Simulation summary

SnPt3O8 (C2/m) was studied in PBEsol (remark: doubtful), where its static dielectric constant equals 15.3. strontium hexafluorotitanate (No. 166) ((0001) in-plane biaxial strain of -2.25%) was studied in PBEsol (remark: doubtful: two programs disagree under PBEsol), where its static dielectric constant equals 21.5. Within PBEsol, the potassium lutetium aluminum oxide K2LuAlO4 (No. 10) is found to have a static dielectric constant of 20.3. Bi2VSbO8 (No. 82) (under an applied pressure of 10 GPa) was studied in PBEsol, where its static dielectric constant equals 39.2. the sodium thallium niobium oxide Na2TlNbO4 (No. 121) ((001) in-plane biaxial strain of -3%) was studied in GAM, where its static dielectric constant equals 14.6. Within r2SCAN, Sr3Ca3GeS8 (No. 166) (remark: doubtful) is found to have a static dielectric constant of 11.7. Within r2SCAN, CaB2SiO6 (R-3) (+1% biaxial strain in the (11-20) plane) is found to have a static dielectric constant of 8.7. Within PBEsol, Zn4STe3 (No. 121) (remark: doubtful) is found to have a static dielectric constant of 11.3. the calcium magnesium selenide Ca2MgSe3 (No. 164) was studied in PBEsol, where its static dielectric constant equals 13.5. scandium arsenate (No. 13) was studied in PBEsol, where its static dielectric constant equals 20.0. Within PBEsol, Sn3PO4F3 (No. 146) is found to have a static dielectric constant of 17.0. the scandium tungsten nitride ScWN3 (No. 26) was studied in r2SCAN, where its static dielectric constant equals 31.2.